Computed values

[PBEsol on HSE06 geometries] beta-gallium oxide, gallium-site calcium (Ca_Ga), charge 0, spin 1/2, on the Ga site with 6 O at a mean 2.00 Å, about C1 symmetry: total spin population on the Ca atoms = 0.00 electrons, total spin population on the Ga atoms = -0.01 electrons, total spin population on the O atoms = 1.02 electrons
[r2SCAN on HSE06 geometries] gallium nitride, calcium–cadmium defect pair (Ca_Ga–Cd_Ga), charge +1, spin 3/2, about C1 symmetry (remark: a state with opposed spins is lower; the ground state is unsure): total spin population on the Ca atoms = 0.06 electrons, total spin population on the Cd atoms = 0.06 electrons, total spin population on the Ga atoms = -0.08 electrons, total spin population on the N atoms = 2.96 electrons